First-principles data

Formula & Symmetry & System & observed & Method & Remark & Result \\
\hline
CoIr$_{3}$ & #221 & - & - & r²SCAN & doubtful: it includes the strain energy of another functional's geometry & energy of mixing from Ir and Co in the Fm-3m structure 114.9 meV/atom \\
HfZr & R-3m & - & - & PBE & - & elastic constant C13 62.84 GPa; elastic constant C33 181.7 GPa; elastic constant C44 32.86 GPa; Poisson's ratio (Hill average) 0.334; longitudinal speed of sound in a polycrystal 3.967 km/s; transverse speed of sound in a polycrystal 1.982 km/s \\
Pb$_{2}$SSe(1 1 0) surface & #123 & 12.2 Å film & - & PBE & - & ionization potential 4.49 eV \\
Si$_{2}$AsP & - & point defect As$_\text{P}^{×}$ (site 1 of 3) in a sheet, 36-atom cell, from the pure elements & - & PET-OMat-S (machine-learned potential) & - & defect formation energy 0.18 eV \\
Mg$_{3}$NiC$_{4}$(0 1 0) surface & #71 & 6.5 Å film & - & PBE & doubtful: it includes the strain energy of another functional's geometry & surface energy 0.99 J/m² \\
L11 CoPt(10$\bar{1}$0) surface & #166 & 4.6 Å film & - & PET-OMat-S (machine-learned potential) & - & surface energy 1.97 J/m² \\
wurtzite CdS & P63mc & neutral S interstitial, under -1.6% of biaxial strain in the (0001) plane, 36-atom cell & - & PBE & - & largest shift of a host atom 1.168 Å \\
rock-salt InP(0 0 1) surface & - & 8.3 Å film & InP (zincblende, F-43m): work function = 4.65 eV (5e+15 carriers per cm³, 300 K, n-type, photoemission) & PBE & - & work function 4.77 eV \\